First-principles data

formula & space group & case & method & remark & result \\
\hline
InY$_{8}$Zn$_{2}$ & C2/m, no. 12 & (1 1 0) slab, 9.6 Å thick film & HSE06 & doubtful: it includes the strain energy of another functional's geometry & E$_{surf}$ 1.1 J/m² \\
Ag$_{2}$SSe$_{2}$Sn & Cmc2$_{1}$, no. 36 & - & r2SCAN & doubtful: the gap is so narrow that the bands may be inverted & m$_{h}$* (harmonic average over directions) 1.205 m₀ \\
A15 AuV$_{3}$ & - & Mg incorporated on the Au sublattice, substitution level 1/8 & HISS & - & electronic DOS in a window of about ±0.4 eV centered on the Fermi energy 0.481 states/eV per atom \\
ilmenite NiO$_{3}$Ti & R$\bar{3}$, no. 148 & N incorporated on the O sublattice, substitution level 1/24 & r2SCAN & not the ground state & total magnetic moment per cell 15 μB; largest on-site spin moment 1.654 μB \\
Ca$_{3}$Ir$_{4}$Si$_{4}$ & I$\bar{4}$2m, no. 121 & Ag incorporated on the Ir sublattice, substitution level 1/12 & TM & doubtful: it includes the strain energy of another functional's geometry & substitution energy 1.6 eV \\
IrNi$_{5}$ & P$\bar{6}$2m, no. 189 & (10$\bar{1}$0) slab, 11.3 Å thick film & HSE03 & doubtful & work function 3.9 eV \\
Al$_{3}$Ga$_{2}$IrSc$_{3}$ & P$\bar{6}$2m, no. 189 & (10$\bar{1}$0) slab, 23.0 Å thick film & HSE06 & doubtful: it includes the strain energy of another functional's geometry & E$_{surf}$ 1.8 J/m² \\
AlCoGd$_{3}$S$_{7}$ & P6$_{3}$, no. 173 & neutral vacancy on the S sublattice (site 3 of 3), supercell size: 24 atoms & HSE06 & - & calculated largest gap near E$_{F}$ 1.039 eV; calculated E$_{LUMO}$ − E$_{HOMO}$ 1.039 eV; total magnetic moment per cell 44 μB; largest on-site spin moment 7.018 μB \\
CuIn$_{5}$S$_{4}$Se$_{4}$ & P$\bar{4}$2m, no. 111 & Sb incorporated on the Se sublattice, substitution level 1/8 & PET-MAD-S 1.6 (machine-learned potential) & - & substitution energy 1.7 eV \\
Rh$_{5}$Ru$_{4}$ & I4/mmm, no. 139 & (1 1 0) slab, 11.3 Å thick film & HSE06 & - & calculated E$_{gap}$ 0.0 eV \\
IrW & - & thin (110)-oriented layer, about 8 Å thick, with rhodium in place of the outermost iridium & HSE06 & - & calculated E$_{gap}$ 0.0 eV \\
H$_{2}$KNiO$_{5}$P & Pmn2$_{1}$, no. 31 & - & HISS & - & magnetic moment 0.2 μB/atom \\
AgGa$_{2}$PtSr & P4/nmm, no. 129 & - & PBEsol & - & cell volume per atom 20 Å^3/atom \\
Co$_{2}$Ti$_{3}$ & P4/mmm, no. 123 & Ni incorporated on the Co sublattice (13-fold site), substitution level 1/16 & r2SCAN & - & electronic DOS in a window of about ±0.4 eV centered on the Fermi energy 0.810 states/eV per atom; DOS spin polarization near E$_{F}$ 31.12 %; largest on-site spin moment 1.387 μB \\
Au$_{2}$RhSc & I$\bar{4}$m2, no. 119 & Cu incorporated on the Au sublattice (site 2 of 2), substitution level 1/16 & vdW-DF3-opt2 & doubtful: it includes the strain energy of another functional's geometry & substitution energy 0.5 eV \\
Co$_{4}$NiPt$_{5}$ & P4/mmm, no. 123 & - & MACE-MPA-0 (machine-learned potential) & - & C44 127.7 GPa; Poisson's ratio (Voigt–Reuss–Hill average) 0.306; polycrystalline longitudinal elastic wave velocity v$_{l}$ 4.854 km s⁻¹; shear sound speed (polycrystalline) 2.564 km s⁻¹; θ$_{D}$ from the mean sound velocity 358.3 K \\